Simulation summary

CaGeP$_2$O$_8$ [C2/m, monoclinic], in the CaSnP$_2$O$_8$ lattice; hybrid DFT (HSE06); calculated minimum direct band gap: 5.784 eV
AlB$_2$N$_3$ [I$\bar{4}$m2, tetragonal], external pressure of 4.5 GPa; PBEsol0; calculated minimum direct band gap: 5.664 eV
InSc$_2$YN$_4$ [Cmmm, orthorhombic], +1% biaxial strain in (001), no Poisson relaxation; PBEsol+SOC; calculated minimum direct band gap: 0.745 eV
Mg3Pb4S7 [R-3m]; rMS-RPBEl; calculated minimum direct band gap: 1.126 eV
GaAlLi$_2$I$_8$ [C2, monoclinic], -1.5% [001] uniaxial strain; hybrid DFT (HSE06); calculated minimum direct band gap: 3.803 eV
SnCaF$_6$ [P312, trigonal], external pressure of 16 GPa; QSGW; calculated minimum direct band gap: 11.92 eV
MgCu$_2$SiSe$_2$Te$_2$ [C2, monoclinic]; DFT (PBEsol); calculated minimum direct band gap: 0.762 eV
Lu2YAlO6 (lutetium yttrium aluminum oxide) [R-3], with the lattice vectors of La2YAlO6; mBJ; calculated minimum direct band gap: 5.941 eV